r2SCAN+rVV10 predicts that orthorhombic antipolar Hf0.5Zr0.5O2 (space group No. 61, Pbca) containing cerium on 12.5% of its cation sites (relaxed lattice parameters and positions (zero stress), one Hf14Zr14Ce4O64 SQS, no configurational averaging) has an effective coordination number of O of 3.4 and a mean bond length of O of 2.156 Å.
harmonic transition-state theory on optB88-vdW//rev-vdW-DF2 predicts that H atom transfer from adsorbed SiHI2 to the Si-terminated Mo3Si(110) surface, leaving SiI2* (remark: the same calculation in rev-vdW-DF2 missed its lab check on barriers) has a log10 of the forward rate constant in s⁻¹ (200 °C) of 6.1, a log10 of the forward rate constant in s⁻¹ (300 °C) of 7.3, a log10 of the forward rate constant in s⁻¹ (400 °C) of 8.2 and a log10 of the backward rate constant in s⁻¹ (300 °C, per site at unit coverages) of 9.5.
r2SCAN with a full core hole gives an O atom (neighbours Zn at 1.88 Å (which has 4 O), Zn at 2.02 Å (5 O), Zn at 2.06 Å (4 O), In at 2.32 Å (4 O); 3.4 Å from the defect) at an O vacancy (charge 0; the missing O was bonded to 1 In and 3 Zn; nearest metals Zn at 1.7 Å, In at 1.9 Å, Zn at 1.9 Å, Zn at 2.2 Å and Zn at 3.0 Å) in amorphous ternary oxide containing indium and zinc in a mole ratio of 1 to 3 (remark: such values missed their lab check; a learned potential made the glass; it may ionize in a larger cell) a shift of the onset of the O K-edge absorption (relative to the same atom without the defect) of 0.01 eV and a shift of the centroid of the O K-edge absorption (relative to the same atom without the defect) of 0.13 eV.
HSE predicts that free-standing 1T-HfS2 monolayer with an Hf interstitial inside the layer (remark: the same atoms are lower as another defect; such sites, shapes and spins missed their lab check) has a net spin moment (charge +2) of 0.0 μB, a net spin moment (charge +1) of 1 μB and a net spin moment (charge 0) of 0.0 μB.
HSE06 ΔSCF on r2SCAN geometries predicts that the (N_O + Sn_In) complex in InGaZnO4 (P2/m) (Ga and Zn ordered in rows, charge 0, on the O site with 1 Ga at 1.94 Å and 3 In at 2.21 to 2.23 Å and the In site with 6 O at 2.17 to 2.23 Å, atom: N with 1 Ga at 1.92 Å, 1 Sn at 2.09 Å and 2 In at 2.17 to 2.18 Å, part of the defect) (remark: such values missed their lab check) has a core-level N 1s binding-energy shift (relative to N on O's site at charge -1) of 0.59 eV.
GGA-PBEsol gives the 16-formula-unit anatase TiO2 cell containing 1 substitutional Be_Ti and 2 interstitial H_i (most stable configuration found, fully relaxed cell, P1 symmetry, ideal anatase axes with a ≤ b) (remark: the same calculation in PBEsol on the r2SCAN+rVV10 structure missed its lab check) an optical permittivity along a of 6.50, an optical permittivity along b of 6.55 and an optical permittivity along c of 5.88.
LAK on r2SCAN geometries predicts that a Ga atom (bonded to 4 O; 2.35 Å from the defect) at interstitial H (charge -1; as a hydroxyl; nearest metals Ga at 2.3 Å, In at 2.6 Å, Ga at 2.7 Å, In at 3.0 Å and Ga at 3.5 Å) in amorphous ternary oxide containing indium and gallium in a mole ratio of 2 to 1 (remark: such values missed their lab check; a learned potential made the glass; it may ionize in a larger cell; metals trap two of the electrons, and in HSE06 such forms are almost never as stable as charge +1; includes a lasting rearrangement of the glass; the sign means little, as η is near 1) has a quadrupole coupling C_Q of ⁷¹Ga of -14.2 MHz.
HSE06 on r2SCAN geometries predicts that a Zn atom (neighbours O at 1.95, 1.98 and 2.12 Å; H at 1.63 Å; nearest metal In at 2.95 Å; 1.63 Å from the defect) at an O vacancy holding one H (charge +1; as H on metal; the missing O was bonded to 1 In and 3 Zn; nearest metals Zn at 1.9 Å, Zn at 2.0 Å, Zn at 2.1 Å, Zn at 2.7 Å and In at 3.0 Å) in amorphous ternary oxide containing indium and zinc in a mole ratio of 1 to 1 (remark: such values missed their lab check; a learned potential made the glass; includes a lasting rearrangement of the glass) has a quadrupole coupling C_Q of ⁶⁷Zn of 26.1 MHz and a field-gradient asymmetry η of 0.74.